DFT results

## ordered InP0.5As0.25Sb0.25 (Pmm2), +2.25% [010] uniaxial strain
GFN1-xTB (tight binding) results
E_strain: 2.198 meV atom⁻¹
applied uniaxial stress (σ > 0 for tension): 1.121 GPa